Q: What does r²SCAN+rVV10 give for Hf2Nb2CN3 (space group P-3m1, No. 164)?
A: The formation energy per atom is -1.44 eV atom⁻¹.

Q: What does DFT-PBEsol give for MgCdSi2Sb2P2 (space group C2, No. 5)?
A: The formation energy per atom is -0.09 eV atom⁻¹.

Q: What does DFT-r2SCAN give for Ge5Si3 (space group P-43m, No. 215)?
A: The formation energy per atom is 0.01 eV atom⁻¹.

Q: What does DFT-r2SCAN give for NiSc2O (space group R3m, No. 160)?
A: The formation energy per atom is -1.60 eV atom⁻¹.

Task: estimate the MACE-MPA-0 (machine-learned potential) result for Ca5Mg (space group P-62m, No. 189).
Answer: formation energy per atom 0.01 eV atom⁻¹

Q: What does DFT-PBEsol give for PdSiTe (space group F-43m, No. 216)?
A: The formation energy per atom is -0.11 eV atom⁻¹.

Task: estimate the DFT-PBEsol result for CaAl2Te4 (space group I422, No. 97).
Answer: formation energy per atom -0.74 eV atom⁻¹

Q: What does r²SCAN+SOC give for Zr2S (space group P-3m1, No. 164)?
A: The formation energy per atom is -1.27 eV atom⁻¹.

Task: estimate the rev-vdW-DF2 result for Ta2NbIr (space group Fm-3m).
Answer: formation energy per atom -0.41 eV atom⁻¹

Task: estimate the DFT-PBEsol result for Cd4HgS3Se2 (space group Imm2, No. 44).
Answer: formation energy per atom -0.52 eV atom⁻¹

Q: What does DFT-PBEsol give for HgBe4SSe4 (space group R3m)?
A: The formation energy per atom is -0.65 eV atom⁻¹.

Q: What does DFT-HSE06 give for In2Sb (space group P6_3/mmc, No. 194)?
A: The formation energy per atom is 0.00 eV atom⁻¹.

Q: What does DFT (LDA) give for BaSrPb4As4 (space group P2/m, No. 10)?
A: The formation energy per atom is -0.55 eV atom⁻¹.

Measurements on CdSeO4 (phase not stated) find a formation enthalpy of -151.3 kcal/mol, or -1.094 eV/atom (298 K).
Task: estimate the DFT-r2SCAN result for CdSeO4 (space group Pmn2_1, No. 31).
Answer: formation energy per atom -0.98 eV atom⁻¹

Q: What does PET-OMAD-S (machine-learned potential) give for LiIn2AsTe2 (space group I-4m2, No. 119)?
A: The formation energy per atom is -0.45 eV atom⁻¹.

Q: What does DFT (LDA) give for MgPb2S2Se (space group Immm, No. 71)?
A: The formation energy per atom is -0.83 eV atom⁻¹.